wurtzite ZnO (space group P63mc), Ru_Zn center, charge 0, spin 2, about Cs symmetry, nucleus: Zn with 4 O at 1.96 to 1.98 Å, 3.13 Å from the atom with the most spin, mean of 2 alike by r2SCAN on HSE06 geometries => ⁶⁷Zn quadrupolar coupling constant C_Q 6.52 MHz, ∫(ρ↑ − ρ↓) dV over the atom's Voronoi cell 0.007 electrons